crystal & space group & method & remark & enthalpy of mixing ΔH_mix from the Cmcm end members Cs2AgAs and Cs2CuAs [meV per atom] \\
\hline
Cs4CuAgAs2 & C2/m & SCAN & doubtful: it includes the strain energy of another functional's geometry & 1.907 \\